First-principles data

ordered PbS₀.₆Se₀.₄ [C2/m], neutral Sᵢ defect, 30-atom host supercell, chemical potentials taken from the elemental phases / PET-OMat-S (machine-learned potential) / formation energy: 1.20 eV
ordered TaW₀.₅Mo₀.₅P₂ [Amm2], neutral Vac_{Ta} defect (site 1 of 2), 24-atom host supercell, chemical potentials taken from the elemental phases / DFT (r2SCAN) / formation energy: 3.49 eV
LaRh₃B₂ [P6/mmm], neutral Vac_{Rh} defect, calculated in a cell of 36 atoms / DFT (r2SCAN) / density of states within about 0.4 eV of the Fermi level: 0.438 states/eV per atom
rutile-type ZrO2 [P42/mnm], (001) surface, 8.1 Å film / DFT (PBE) / ionization potential: 4.89 eV
hafnium dioxide [P4₂/nmc], (100)-oriented surface, slab thickness = 7.2 Å / rVV10 / ionization potential: 6.02 eV
ordered W₀.₅Mo₀.₅Si₂, thin (010)-oriented layer, ~8 Å thick ({001} of the parent tetragonal lattice), outermost Si replaced by As / DFT (PBE) (remark: doubtful) / density of states within about 0.2 eV of the Fermi level: 0.780 states/eV per atom
α-quartz beryllium difluoride, (0001)-oriented surface, slab thickness = 10.6 Å / DFT-LDA / electron affinity: 2.63 eV
VCoSi [I4̄m2], Hf_{V} defect, biaxially strained by -1% in the ordered crystal's own (001) plane, 1 out of 8 / PET-OMAD-S (machine-learned potential) / substitution energy: 0.15 eV